{"compound": "Ca0.25Y0.75Mo6S8", "space_group": "R-3", "system": "random substitutional alloy", "method": "r2SCAN", "volume [Å³/atom]": 18}
{"compound": "(10-11)-oriented PuPt5 surface", "space_group": "P6/mmm", "system": "top layer PuPt2, then Pt", "method": "r2SCAN", "vacuum work function [eV]": 4.3}
{"compound": "cubic Sc3In", "system": "dilute Zn impurity", "method": "r2SCAN", "remark": "it replaces In; with a chemical potential of -1.46 eV for the replaced atom", "heat of solution with respect to the pure elemental solute [eV]": -0.38}
{"compound": "monoclinic HfO2", "space_group": "P21/c", "system": "In on Hf's site next to Lu on Hf's site", "method": "HSE06", "remark": "shallow levels aren't counted", "lowest charge at which the defect is stable [e]": -2}